SiH adsorbed on Mo(321), 1.11 nm² cell by r2SCAN+rVV10//rev-vdW-DF2 -> adlayer formation energy per adsorbate at 11.7/nm², with gaseous SiH4 and H2 as reference states -1.50 eV, adlayer formation energy per adsorbate at 12.6/nm², with gaseous SiH4 and H2 as reference states -1.41 eV
coincidence interface of Si-terminated CoSi2(111) with bcc Ta(110), matched at 5:8 surface cells, rotated by 24.7°, Ta strained by 0.5% and -1.5% by DFT (r2SCAN) (remark: not checked against measurements; an idealized interface) -> work of separation between the interfacial CoSi2 layer and the rest of the CoSi2 3.05 J/m^2
HfF4 adsorbed on Ru(0001)-(2×2)-O with 0.25 ML O in hcp hollows, coverage 0.99 per nm², intact by rev-vdW-DF2 (remark: not checked against measurements) -> adsorption energy, negative when adsorption is favourable -1.10 eV
amorphous SiO2 with 4.1 OH per 100 Å² of surface, reaction [CHO2]* + Ru(tmm)(CO)3 → [CHO2]Ru(tmm)(CO)2* + CO (Ru(tmm)(CO)3 = tricarbonyl(trimethylenemethane)ruthenium) at a full inhibitor layer of HCOOH (bound by HCOOH + OH* → CHO2* + H2O; 4.1 per nm²), 1.45 nm² cell by optB88-vdW//r2SCAN+rVV10 (remark: not checked against measurements; one patch of a glass that a learned potential made; the separated products may be too high; the slab has a lower form) -> overall reaction energy, separated reactants to separated products 1.12 eV
gas-phase conversion of Ga(C2H5)3 to Ga(C2H5)2Cl via protonolysis by HCl with release of C2H6 by PW6B95-D3(BJ)//ωB97X-D3(BJ) (remark: the same calculation in ωB97M-V missed its lab check on activation energies) -> ΔH‡(298 K) relative to separated reactants on the singlet surface 6.4 kJ/mol
the gas-phase dissociative electron attachment e⁻ + MoCl2Br → MoCl2⁻ + Br by CCSD(T)//ωB97X-D3(BJ) (remark: not checked against measurements) -> thermochemical threshold at 0 K 0.86 eV
Cl on O's site in amorphous In-Ga oxide (In:Ga = 2:1), at an O site originally bonded to Ga at 1.86 Å, Ga at 1.94 Å, In at 2.26 Å, Fermi level at the conduction band minimum, against ½Cl2 and ½O2 by hybrid DFT (HSE06) (remark: a learned potential made the glass; not checked against measurements; one site in one model) -> defect formation energy, q = +1 1.64 eV
a shorted capacitor of wurtzite Al0.67Sc0.33N (0001) between Ti-ended TiN(111) electrodes, 8 cation planes thick, ordered alloy with zigzag chains of the rarer cation, at -2% biaxial strain, rock-salt TiN strained to fit the film, abrupt single-domain model by PBEsol with a finer k-mesh on r2SCAN+rVV10 geometries (remark: the same calculation in HSE06 missed its lab check; the electrode is strained by up to 7.5%) -> Schottky barrier for electrons ΦBn (P away from the contact) 0.72 eV, electron injection barrier at the electrode to which the polarization points 1.81 eV, hole Schottky barrier height with polarization pointing away from the interface 2.43 eV, φBp at the interface where P points from the film into the electrode 1.34 eV
atom of chlorine in place of silicon at the coherent boundary between the (001) face of C54 TiSi2 and the O-terminated (0001) face of α-quartz SiO2, substituting on the most compressed Si site, one solute atom per 0.59 nm², matched at 1:1 surface cells, rotated by 0.1°, SiO2 strained by -2.9% and -3.4%, with a the shortest axis and c the longest by DFT (r2SCAN) (remark: not checked against measurements; an idealized interface, with no sites tried inside the SiO2; the solute relaxes over 1 Å off that site) -> energy of the segregated solute minus that of the solute on a substitutional site in bulk TiSi2 -1.61 eV
ZrAl3 (space group I4/mmm, No. 139), Zr vacancy (VZr), D023 structure by RPBE (remark: the same calculation in r2SCAN missed its lab check on diffusion in compounds) -> activation energy for migration within the ab plane 3.29 eV, activation energy for diffusion in the basal plane (formation + migration), stoichiometric crystal at 300 °C 4.71 eV
the reaction CHCHCHCCH* → CHCCH* + C2H2* on Si-terminated TaSi2(10-12) by harmonic transition-state theory on RPBE//rev-vdW-DF2 (remark: the surface itself rearranges) -> log10 of the reverse rate constant in s⁻¹ at 300 °C, per site at unit coverages 1.4
wurtzite AlN with Zn on 8.33% of the cation sites and Zr on 8.33% of the cation sites, (0001) film at -1% biaxial strain, one quasi-random Al40Zn4Zr4N48 cell by DFT (PBEsol) (remark: the same calculation in r2SCAN+rVV10 missed its lab check) -> ion-clamped dielectric constant perpendicular to c 5.11, high-frequency dielectric constant parallel to the c axis 5.46
amorphous InGaZnO4 (cooled at 270 K/ps), O atom (bonded to 2 Ga and 2 Zn; 3.79 Å from the defect) at an O vacancy (charge +2; the missing O was bonded to 1 Ga and 2 Zn; nearest metals Ga at 2.0 Å, Ga at 3.0 Å, Zn at 3.0 Å, Zn at 3.0 Å and Ga at 3.1 Å) by DFT (r2SCAN) (remark: not checked against measurements; a learned potential made the glass; includes a lasting rearrangement of the glass; without the cell's charged background, about 0.2 eV higher per unit of positive charge; with the core hole its sign may differ) -> initial-state contribution to the O 1s binding energy shift from the average over O atoms in the defect-free film 0.69 eV, O 1s binding energy shift without final-state effects, relative to the same atom in the absence of the defect 0.14 eV
RhLaSi (space group P2_13, No. 198), r2SCAN structure by PBEsol + Boltzmann transport with a constant relaxation time (remark: the same calculation in r2SCAN missed its lab check on Hall coefficients for a constant mean free path) -> low-field Hall coefficient R0 at T = 295 K 10.3 ×10⁻¹⁰ m³/C
MFM capacitor at 0 V (ferroelectric: tetragonal P4mm BaTiO3 (001), both electrodes: Ag (001)), 16 cation planes thick, ending in TiO2 below and BaO above, fcc Ag strained to fit the film, abrupt single-domain model, polarized toward the top interface by LDA on r2SCAN+rVV10 geometries (remark: not checked against measurements; carriers spilled into the film in r2SCAN+rVV10, so barriers and fields reflect a pinned band edge, not the interface) -> internal electric field along the film normal (positive along the polarization) 0.0 MV/cm
β-Si3N4(0001) with 6.0 OH and 6.0 NH per nm², reaction Mo(MeCp)(CO)2(NO) → Mo(MeCp)(CO)(NO)* + CO (Mo(MeCp)(CO)2(NO) = dicarbonyl(methylcyclopentadienyl)(nitrosyl)molybdenum), 1.50 nm² cell by ωB97M-V//r2SCAN+rVV10 (remark: not checked against measurements; the slab has a lower form) -> reaction energy before product desorption, relative to the separated reactants 0.15 eV, overall reaction energy, separated reactants to separated products 0.24 eV, desorption energy of the gaseous by-product 0.09 eV
monoclinic (P21/c) HfO2 with Y on 3.12% of the cation sites, Gd on 3.12% of the cation sites and compensating vacancies on 1.56% of the O sites, stress-free, one quasi-random Hf30YGdO63 cell by r2SCAN+rVV10 (remark: not checked against measurements) -> ⟨ε∞⟩ 4.53
amorphous In-Ga-Zn oxide (In:Ga:Zn = 2:1:2), O atom (bonded to 2 In and 2 Ga; 2.49 Å from the defect) at an O vacancy holding one H (charge +1; as H on metal; the missing O was bonded to 1 In and 2 Ga; nearest metals Ga at 2.1 Å, Ga at 2.4 Å, In at 2.7 Å, Zn at 3.2 Å and Zn at 3.2 Å) by HSE06 on r2SCAN geometries (remark: such values missed their lab check; a learned potential made the glass) -> ¹⁷O C_Q 4.14 MHz
sapphire (Al2O3), Pt at the Al position (PtAl), charge +1, no free-carrier scattering, 1e20 defects/cm³ by r2SCAN + T-matrix and Boltzmann transport (remark: this method missed its lab check on dopants that give free carriers) -> ⟨τph-def⁻¹⟩ at 2 THz (mass difference only) 5.0 ns⁻¹, ⟨τph-def⁻¹⟩ at 3 THz (mass difference only) 91 ns⁻¹, ⟨τph-def⁻¹⟩ at 4 THz (mass difference only) 570 ns⁻¹, ⟨τph-def⁻¹⟩ at 6 THz (mass difference only) 82 ns⁻¹, ⟨τph-def⁻¹⟩ at 8 THz (mass difference only) 69 ns⁻¹, ⟨τph-def⁻¹⟩ at 12 THz (mass difference only) 43 ns⁻¹
a free-standing (001) film of 2 cation layers cut from polar orthorhombic (Pca21) ZrO2, polar axis c, bare, faces named by its polarization as cut by r2SCAN on r2SCAN+rVV10 geometries (remark: not checked against measurements) -> energy of the parent bulk crystal relative to the bulk monoclinic (P21/c) phase 50.0 meV per cation
gaseous ZrHF, name: fluorohydridozirconium by B2GP-PLYP-D3(BJ)//ωB97X-D3(BJ) (remark: not checked against measurements; spin-contaminated) -> vertical first electron affinity 0.69 eV, adiabatic EA 0.74 eV, first VDE of the corresponding monoanion 0.76 eV
polar orthorhombic HfO2 (space group Pca2_1) with 3.12% of the cations replaced by Al and 1.56% of the anions replaced by F, stress-free, one quasi-random Hf31AlO63F cell, single domain, axis 1 the long one and 3 along the polarization as counted from fluorite by r2SCAN+rVV10 (remark: not checked against measurements) -> piezoelectric tensor component d33 -1.9 pm/V, piezoelectric tensor component d31 -3.6 pm/V, piezoelectric tensor component d32 -1.9 pm/V, piezoelectric tensor component d15 -3.5 pm/V, piezoelectric tensor component d24 6.2 pm/V, effective thin-film piezoelectric constant d33,f, clamped in plane, along c -3.50 pm/V
reaction CO* → C* + O* on Si-terminated CoSi2(111) precovered with 16.1 Si per nm², 1.12 nm² cell by harmonic transition-state theory on RPBE//rev-vdW-DF2 (remark: the surface itself rearranges) -> log10 of the reverse rate constant in s⁻¹ at 300 °C, per site at unit coverages 1.6
monoclinic (P21/c) Hf0.5Zr0.5O2 with uncompensated vacancies on 3.12% of the O sites, clamped to the polar phase's (111) plane at +2% biaxial strain, in its own lowest orientation, one quasi-random Hf16Zr16O62 cell by r2SCAN+rVV10 -> mean Born charge of hafnium 5.30 e, mean Born charge of zirconium 5.01 e, mean Born charge of oxygen -2.66 e